GGA-PBEsol predicts that La2RbCsO4 [P-6m2] (-1% uniaxial deformation along [1-100]) has an E_onset (α = 10 μm⁻¹) of 4.147 eV, a reflectivity R(λ = 589 nm) of 13.28 %, a refractive index at a wavelength of 589 nm of 2.147, a 589 nm extinction coefficient of 0.000, a refractive index at a wavelength of 193 nm of 2.143 and a 193 nm extinction coefficient of 1.061.
TM predicts that VSn3Se8 [P-3m1] has a magnetization M of 0.10 μB/atom.
rev-vdW-DF2 predicts that BiAs2Te3 [P-3m1] has a density of 7.022 g/cm^3, an average nearest-neighbour interatomic distance of 2.928 Å, a lattice constant a of 4.184 Å, a lattice constant c of 23.14 Å and an As-site bond distance averaged over the first neighbor shell of 2.863 Å.
GGA-PBEsol gives BiZrSc [P4/nmm] a lowest optical phonon frequency at Γ (imaginary shown as negative) of 63.65 cm-1.
HSE06 hybrid DFT gives Pd4NdCa3 [P4/mmm] a magnetization M of 0.11 μB/atom.
rVV10 predicts that C6H9N3S2 [P2_1] (+2.4% (001) biaxial strain) (remark: doubtful) has a m_h* (harmonic average over directions) of 5.958 m_e.
r2SCAN+D3(BJ) predicts that Hf5SSe9 [P3m1] has a mean atomic volume of 24.9 A^3/atom.
GGA-PBEsol predicts that ZnHg4SeTe4 [I-4m2] (under biaxial strain of +2% in the (001) plane, other dimensions fixed) has a calculated E_gap of 0.00 eV.